{"formula": "TiSiC₂", "sg": "P3m1, No. 156", "case": "+1.5% biaxial strain in the (0001) plane", "xc": "GGA-PBEsol", "lowest zone-centre optic mode frequency (negative when imaginary) [cm⁻¹]": 209.9}